With PBEsol, we obtain for Pb6 Se7 Zn1 (R-3m, #166) (+1.2% [0001] uniaxial strain) a strain averaged over the two transverse directions of -0.450 %.
With PBEsol, we obtain for C1 Hf1 N2 Nb2 (C2/m, #12) a crystallographic density D_x of 10.17 g/cc, an average nearest-neighbor distance ⟨d_NN⟩ of 2.186 Å, a cell length a of 5.428 Å, a lattice constant b of 9.520 Å, a c of 5.400 Å and an interaxial angle β in the conventional cell of 108.8 deg.
Calculations on B2 Co1 Fe2 Ni1 (Fmm2, #42) ((001) in-plane biaxial strain of +2.25%) with revPBE yield a net magnetization of 0.82 μB per atom.
With GW (G₀W₀@PBE), we obtain for Al1 N2 Sc1 (P4/mmm, #123) a calculated E_g of 1.76 eV.
Calculations on Al2 Ga1 In1 O6 (R3, #146) with PBE yield a calculated E_g of 2.87 eV.
Calculations on Ge3 Sn4 (C2/m, #12) with PBE yield an electronic DOS in a window of about ±0.2 eV centered on the Fermi energy of 0.468 states/eV per atom.
With PBEsol, we obtain for MgGeTi2O6 (R3) a calculated E_g of 1.69 eV.
Calculations on Al1 P1 Pt5 (P4/mmm, #123) with PET-OMAD-S (machine-learned potential) yield a mean atomic volume of 14.7 Å^3/atom.
With GW (G₀W₀@PBE), we obtain for HfGe2TiO8 (C2/m) (-2% biaxial strain in the (010) plane) a calculated direct band gap of 3.195 eV.
With PBE, we obtain for C2 N3 Nb3 Ta2 (Amm2, #38) an electronic DOS in a window of about ±0.2 eV centered on the Fermi energy of 0.501 states/eV per atom.
Calculations on Co6 Dy3 Si2 (Im-3m, #229) with PBE yield a mean atomic volume of 15.0 Å^3/atom.
Calculations on Ag1 Pd1 Sn8 (C222, #21) with LDA yield an electronic DOS in a window of about ±0.2 eV centered on the Fermi energy of 0.455 states/eV per atom.
Calculations on 2H-silicon carbide (initialized in the wurtzite phase) with r2SCAN+D3(BJ) yield an E − E(Imm2) of -759.6 meV atom⁻¹.
In experiments on BiFeO3 (perovskite), the saturation moment per atom is 0.01 μB (in a saturating field, 5 K, weak ferromagnetism of canted antiferromagnet, epitaxial film, SQUID magnetometry). With PBEsol, we obtain for rhombohedral BiFeO3 (R3c) (+1.5% biaxial strain in the (0001) plane, other dimensions held) a net magnetization of 0.00 μB per atom.
With PBE, we obtain for Al8 Ca1 Co2 Mg1 (Cmmm, #65) ((001) in-plane biaxial strain of +2%) an electronic DOS in a window of about ±0.4 eV centered on the Fermi energy of 0.294 states/eV per atom, a strain energy E_s of 5.433 meV atom⁻¹ and an average in-plane normal stress (+ tensile, − compressive) of 2.393 GPa.
Calculations on C2 Mo1 Si1 (P6₃mc, #186) with AM05+SOC (remark: doubtful: it includes the strain energy of another functional's geometry) yield a ΔH_f of 0.33 eV/atom.